TiVO3 (Pm-3m) by DFT (PBEsol) (remark: not the ground state) => lowest optical phonon at the zone centre (negative if imaginary) -200.0 cm⁻¹
AgAlLiScSe$_4$ (Aem2, orthorhombic) by DFT (PBEsol) (remark: doubtful) => hole mass (harmonic mean over directions) 0.746 m_e
eitelite C$_2$MgNa$_2$O$_6$ by r2SCAN meta-GGA => formation energy -2.08 eV/atom
hafnium titanium iridium oxide Hf$_2$TiIrO$_8$ (C2/m, monoclinic) by r2SCAN meta-GGA => volume 11.6 Å³/atom
Pt-Ag compound Pt$_7$Ag$_4$ (C2/m, monoclinic) by r2SCAN meta-GGA => density of states within about 0.4 eV of the Fermi level 0.715 states/eV per atom
strontium zirconium selenide SrZrSe$_3$ (Pnma, orthorhombic), -1% axial strain in the [001] direction by r2SCAN meta-GGA => lattice constant a 9.090 Å, lattice constant b 3.994 Å, lattice constant c 14.43 Å, density 5.272 g/cm³, mean distance to the nearest neighbour 2.750 Å, shortest distance from Sr to its first shell of neighbours 3.165 Å
potassium palladium cobalt sulfide K$_2$Pd$_2$CoS$_4$ (Fmmm, orthorhombic), ferromagnetic order by r2SCAN meta-GGA (remark: doubtful: it includes the strain energy of another functional's geometry) => formation energy -0.83 eV/atom
HgCoC4N4Se4 (I-4) by HSE06 hybrid DFT (remark: doubtful: it includes the strain energy of another functional's geometry) => formation energy 0.19 eV/atom
Pu-In compound PuIn$_3$ (P4/mmm, tetragonal), (001) biaxial strain, ε = +1.6% by PET-OMat-S (machine-learned potential) (remark: not the ground state) => energy relative to the unstrained cell 3.143 meV/atom, mean in-plane stress, positive in tension 1.220 GPa
O$_6$RuSrTe (P-31c, trigonal) by r2SCAN meta-GGA => density 5.364 g/cm³, mean distance to the nearest neighbour 2.016 Å, lattice constant a 5.244 Å, lattice constant c 10.72 Å
Mg$_6$SeTe$_5$ (C2/m, monoclinic) by BLYP (remark: doubtful: it includes the strain energy of another functional's geometry) => formation energy -0.92 eV/atom
Rh7Ag (Fm-3m) by HSE12s => volume 13.8 Å³/atom